DFT results

[r2SCAN] SrLa2ZrO6 [R3, rhombohedral]: formation energy from the elements = -3.57 eV/atom
[SevenNet-0 (machine-learned potential)] In2B2AsBi3 [C2, monoclinic] (remark: doubtful: it relaxed to a cell whose proportions differ from the given one's by over 8%; without LO-TO splitting): top zone-centre optical mode = 584 1/cm
[PBEsol] HgIn4Sb4S [R3m, rhombohedral]: atomic volume = 32.9 Å³/atom
[PBEsol] CsRbSr2P2 [P4mm, tetragonal], lattice parameters set to CsRbSr2As2 values (remark: without LO-TO splitting): top zone-centre optical mode = 182 1/cm
[PBEsol] HfV3Ru4 [P4/mmm, tetragonal]: lowest zone-center optical phonon frequency (negative if imaginary) = 119.8 1/cm
[MACE-MPA-0 (machine-learned potential)] NaLi2P [R3m, rhombohedral] (remark: without LO-TO splitting): top zone-centre optical mode = 435 1/cm
[r2SCAN] Li2Ga2S3Se [C2, monoclinic]: atomic volume = 20.8 Å³/atom
[PBEsol] Au3Cu5 [Cmmm, orthorhombic], +1.2% biaxial strain parallel to (001): density of electronic states g(E) within roughly 0.2 eV on either side of the Fermi level = 0.276 states/eV per atom, E_strain = 1.674 meV/atom, avg. in-plane stress (+ = tension) = 1.517 GPa
[HSE12] hexagonal Pd2Ge [P-62m, hexagonal]: calculated bandgap energy = 0.00 eV
[rVV10] SnAsS3 [R-3]: single-crystal elastic constant C33 = 28.91 GPa, single-crystal elastic constant C44 = 11.41 GPa, highest zone-center phonon frequency of the computed cell = 360.6 1/cm, Poisson's ratio (Hill) = 0.366
[PBEsol] HfPbO4 [I41/a, tetragonal]: atomic volume = 11.9 Å³/atom
[r2SCAN] Al5PAsSb3 [R3m, rhombohedral]: formation energy from the elements = -0.37 eV/atom